Calculated properties

Formula & Space group & Case & Functional & Remark & Result \\
\hline
the aqueous conversion of [WO2(OH)2(H2O)2] (distorted octahedral, singlet) to [WO2(OH)2(H2O)] (trigonal bipyramidal, singlet) & - & balanced by liquid water & LC-ωPBE-D3(BJ)/SMD//B3LYP-D4 with no outer waters & not checked against measurements & standard free energy change ΔG° at 25 °C -0.4 kJ/mol \\
reaction Ni(CH₂CHCH)* → Ni* + CH₂CHCH* on Si-terminated NiSi₂(111) & - & - & harmonic transition-state theory on rev-vdW-DF2 & this method missed its lab check on barriers; the saddle is mainly another motion than the bond's breaking & log10 of the rate constant of the forward reaction in s⁻¹ at 200 °C 6.5; log10 of the rate constant of the forward reaction in s⁻¹ at 300 °C 7.6; log10 of the rate constant of the forward reaction in s⁻¹ at 400 °C 8.5; log10 of the reverse reaction rate per site in s⁻¹ at unit coverages and 300 °C 3.8 \\
gas-phase reaction C6H5NH2 + Si(OH)3(Si(OH)3) → SiH(OH)3 + Si(OH)3(NHC6H5) & - & second reactant: a molecular model of an oxygen vacancy, which is an Si-Si bond; surface modeled: silica & PW6B95-D3(BJ)//ωB97X-D3(BJ) & not checked against measurements & enthalpy barrier at 298 K with respect to the free reactants on the singlet potential energy surface 104.5 kJ/mol \\
gaseous BHBr2 & - & - & PBE0-D3(BJ) & - & d(B-Br) 1.89 angstrom; d(B-H) 1.19 angstrom \\
zinc-blende BP & F-43m & Sb on P's site & DD-RSH-CAM & - & only stable charge state q 0.00 e \\
amorphous Ga-Zn oxide (Ga:Zn = 5:1) & - & Ga atom (neighbours O at 1.87 and 1.87 Å; H at 1.68 Å; nearest metal Ga at 2.93 Å; 1.6 Å from the defect) with the most spin in its sphere at an O vacancy holding one H (charge 0; as H on metal; the missing O was bonded to 3 Ga; nearest metals Ga at 1.6 Å, Ga at 1.8 Å, Ga at 2.3 Å, Ga at 3.4 Å and Ga at 3.5 Å) & LAK on r²SCAN geometries & not checked against measurements; a learned potential made the glass; the isotropic part lacks core polarization; this form is never the stable one in HSE06 & ⁶⁹Ga isotropic HFC constant 4171 MHz; principal value of A(⁶⁹Ga) with the smallest magnitude 4080 MHz; ⁶⁹Ga hyperfine coupling Ayy (intermediate-magnitude principal value) 4085 MHz; gallium-69 principal hyperfine parameter A of largest magnitude 4347 MHz \\
bare copper(111) & - & Hf(NO3)4 adsorbed on a full inhibitor layer of aniline (bound by aniline → C6H6N* + ½ H2; 5.4 per nm²), less one molecule per cell,, surface cell area 1.48 nm² & rev-vdW-DF2//r²SCAN+rVV10 & not checked against measurements & E_ads of the molecule (negative = bound) -0.45 eV \\
clean RuAl(110) surface & - & O atom (in Cl3MoO; bonded to Mo, and to Al of the surface) of reacted MoOCl4 (split into Cl3MoO (on Al and Ru) and Cl (on Al and Ru)), at a coverage of 1.00/nm² & r²SCAN+rVV10 & other products may be lower & bonded O–Mo distance 1.79 angstrom; O–Al bond length to the surface 1.92 angstrom; height above the topmost non-hydrogen atom of the adsorbate-free surface 1.9 angstrom \\